Simulation summary

Calculations on orthorhombic Ca2 Cd1 O3 (Fddd, no. 70) with HSE06 yield a calculated bandgap of 4.05 eV. With r2SCAN, we obtain for monoclinic Ni1 Pt3 W2 (P2<sub>1</sub>/m, no. 11) a calculated bandgap of 0.00 eV. Calculations on tetragonal Be1 Se2 Zn1 (I-42d, no. 122) with HSE06 yield a calculated bandgap of 3.58 eV. With G0W0 with spin-orbit coupling, we obtain for monoclinic As1 Be2 Ge2 P3 (C2, no. 5) a calculated bandgap of 1.65 eV.